| Crystal | System | Functional | Result |
|---|---|---|---|
| c-In2O3 | Ag_In center, charge +1, spin 1/2, on the In site with 6 O at a mean 2.18 Å, about Ci symmetry | PBEsol on HSE06 geometries | total spin-up minus spin-down population of the Ag atoms 0.28 electrons; total spin-up minus spin-down population of the In atoms 0.00 electrons; total spin-up minus spin-down population of the O atoms 0.71 electrons |
| wurtzite OZn | Al_Zn–Ag_Zn complex, charge +1, spin 1/2, about C1 symmetry | DD-PBE0 on HSE06 geometries | total spin-up minus spin-down population of the Ag atoms 0.42 electrons; total spin-up minus spin-down population of the Al atoms 0.00 electrons; total spin-up minus spin-down population of the O atoms 0.56 electrons; total spin-up minus spin-down population of the Zn atoms 0.02 electrons |